Crystal	Symmetry	Case	Functional	Remark	Calculated smallest direct gap [eV]
ordered Ge0.25Si0.75	P2/m	+1% strain applied along the [100] axis	DFT (LDA)	doubtful: the gap is so narrow that the bands may be crossed or inverted	0.406